Within r2SCAN meta-GGA, Ru substituting for Co (8-fold site) in MnCo4Ga3 in R-3m (1 in 16) (remark: doubtful) is found to have a net spin magnetization integrated over the cell of 21.64 μB and a highest spin moment of any atom of 3.440 μB.
Within r2SCAN meta-GGA, a substitutional lead impurity at the titanium site (Pb(Ti)) (site 2 of 2) in Ni3Ti-type Pd3Ti (1 in every 12 substituted) is found to have a ΔE_sub of 1.51 eV.
Within PBEsol+DMFT, a substitutional tin impurity at the vanadium site (Sn(V)) in VNiO4 in Imma, #74 (1 in every 6 substituted) is found to have a maximum long-time d-shell magnetic moment in the paramagnetic phase of 1.006 μB and an instantaneous d-shell moment (maximum over sites) of 1.419 μB.
Within r2SCAN meta-GGA, the (100) surface of Bi2Ti2Sr2OF2 in I4/mmm, #139 (film thickness 4.1 Å) is found to have a ⟨d_NN⟩ of 2.348 angstrom, a distance between the top and bottom atomic planes of the slab of 4.726 angstrom and a shortest nearest-neighbor distance of 1.887 angstrom.
SnW4S10 in Cm, #8 was studied in PET-OMat-S+D3(BJ) (machine-learned potential), where its heat of formation equals -0.72 eV atom⁻¹.
Within DFT (PBEsol), orthorhombic perovskite FeNaF3 is found to have a magnetic moment per atom of 0.80 μB/atom.
Within HSE06 hybrid DFT, the (100) surface of SrSbO2Cl in Cmcm, #63 (film thickness 11.3 Å) is found to have a conduction band minimum below the vacuum level of 3.78 eV.
Within HISS+SOC, the (11-20) surface of ZnZr2N in R-3m, #166 (film thickness 9.8 Å) is found to have a calculated E_g of 0.00 eV.
Within r2SCAN meta-GGA, BiAg3Se4 in C2/m, #12 is found to have a density of states N(E) averaged over approximately E_F ± 0.4 eV of 0.390 states/eV per atom.
The (10-10) surface of GaIrFe in P-62m, #189 (film thickness 16.4 Å) was studied in DFT (PBEsol), where its ⟨d_NN⟩ equals 2.536 angstrom, its distance between the top and bottom atomic planes of the slab equals 14.98 angstrom and its shortest nearest-neighbor distance equals 2.431 angstrom.
Within HSE06+D3(BJ), ordered PtSe1.5S0.5 in P-3m1, #164 (remark: doubtful) is found to have a calculated E_g of 0.34 eV.
A neutral arsenic-on-tellurium antisite (As(Te)) in La2AsTe in P4/mmm, #123 (32-atom simulation cell) was studied in r2SCAN meta-GGA, where its density of states N(E) averaged over approximately E_F ± 0.4 eV equals 0.407 states/eV per atom.
Within HSE06 hybrid DFT, the (110) surface of Pt8Sb in I4/mmm, #139 (film thickness 11.9 Å) is found to have a work function of 5.54 eV.
Within PBEsol+DMFT, Ni2PdGe2Si in P4mm, #99 is found to have a maximum long-time d-shell magnetic moment in the paramagnetic phase of 0.037 μB, an instantaneous d-shell moment (maximum over sites) of 0.977 μB and a quasiparticle mass enhancement of 1.156.
Within SevenNet-0 (machine-learned potential), a substitutional platinum impurity at the tantalum site (Pt(Ta)) (site 1 of 2) in 6R-TaS2 (1 in every 8 substituted) (remark: doubtful: it includes the strain energy of another functional's geometry) is found to have a ΔE_sub of 2.23 eV.
Within PBEsol+DMFT, CoFe3Mn in Cm, #8 is found to have a maximum long-time d-shell magnetic moment in the paramagnetic phase of 1.981 μB and an instantaneous d-shell moment (maximum over sites) of 2.704 μB.
Within r2SCAN meta-GGA, Ag3CuSr4Ba4Sb4 in P-43m, #215 is found to have an onset energy of strong light absorption (abs. coeff. 10/μm) of 0.729 eV, an optical reflectance for 589 nm light of 36.17 %, a refractive index n (λ = 589 nm) of 2.896, an extinction coefficient at 589 nm of 1.724, a refractive index n (λ = 193 nm) of 0.918 and an extinction coefficient at 193 nm of 1.392.
Cu10Ni3Co in C2, #5 was studied in DFT (PBEsol), where its magnetic moment per atom equals 0.12 μB/atom.
Within mBEEF, a free-standing 2D crystal of Ti2CF2 MXene (2-layer stack) is found to have a work function of 4.90 eV.
Ni9Nb4Ti2 in Cm, #8 was studied in r2SCAN+rVV10, where its atomic volume equals 13.0 Å^3/atom.
Within TASK, the neutral tin vacancy (V(Sn)) in SnAlBaH in P3m1, #156 (36-atom simulation cell) is found to have a calculated width of the largest electronic gap close to E_F of 0.460 eV and a calculated ε(lowest unoccupied) − ε(highest occupied) of 0.000 eV.
Within MACE-MPA-0+D3(BJ) (machine-learned potential), AlCaAsO in P6_3mc, #186 is found to have an atomic volume of 18.1 Å^3/atom.
Within rVV10, a free-standing 2D crystal of ordered Hf0.5Zr0.5SSe in Cm, #8 (2-layer stack) is found to have a VBM depth below vacuum of 5.96 eV.
Within HSEsol, Ag substituting for Ni (site 3 of 5) in Ni12ZnSb3 in P4/mmm (8.33% Ag) is found to have a density of states N(E) averaged over approximately E_F ± 0.4 eV of 0.384 states/eV per atom.
Within DFT (PBEsol), a substitutional scandium impurity at the yttrium site (Sc(Y)) (site 1 of 2) in Y6AsN2S2 in C2/m, #12 (1 in every 24 substituted) is found to have a density of states N(E) averaged over approximately E_F ± 0.4 eV of 0.373 states/eV per atom.
Sr4PSbICl in P2/m, #10 was studied in HSE06 hybrid DFT, where its crystallographic density D_x equals 3.847 g/cm^3, its ⟨d_NN⟩ equals 3.171 angstrom, its lattice parameter a equals 8.146 angstrom, its cell length b equals 4.644 angstrom, its length of lattice vector c equals 8.109 angstrom and its β (conventional cell) equals 110.5 deg.
Zr4CuGa in P4/mcc was studied in DFT (PBEsol), where its arithmetic mean of the Voigt and Reuss shear moduli equals 25.34 GPa, its polycrystalline Young's modulus (Hill) equals 70.84 GPa, its C11 equals 160.6 GPa, its C12 equals 95.14 GPa, its C13 equals 99.44 GPa and its C33 equals 134.1 GPa.
The (001) surface of LaCaSe2 in I4_1/amd, #141 (film thickness 11.9 Å) was studied in r2SCAN+SOC (remark: doubtful), where its work function equals 2.15 eV.
The (11-20) surface of ZnLaSi in P6_3/mmc, #194 (film thickness 4.2 Å) was studied in BLYP, where its calculated E_g equals 0.00 eV.
The (100) surface of BiRaO2I in Cmcm, #63 (film thickness 12.3 Å) was studied in DFT (PBEsol), where its ⟨d_NN⟩ equals 2.510 angstrom, its distance between the top and bottom atomic planes of the slab equals 12.24 angstrom and its shortest nearest-neighbor distance equals 2.085 angstrom.
Within r2SCAN meta-GGA, a substitutional silver impurity at the gold site (Ag(Au)) in Au2Sr3 in R-3, #148 (1 in every 12 substituted) is found to have a lattice parameter a of 9.683 angstrom, a length of lattice vector c of 18.54 angstrom, an average distance from the dopant site to its 9 nearest neighbors of 3.340 angstrom and a volume change per atom of 0.517 %.
AlNiScN in P4/nmm, #129 was studied in DFT (PBEsol), where its density of states N(E) averaged over approximately E_F ± 0.2 eV equals 0.442 states/eV per atom, its arithmetic mean of the Voigt and Reuss shear moduli equals 59.03 GPa, its polycrystalline Young's modulus (Hill) equals 156.9 GPa, its C11 equals 201.9 GPa, its C12 equals 132.7 GPa and its C13 equals 110.7 GPa.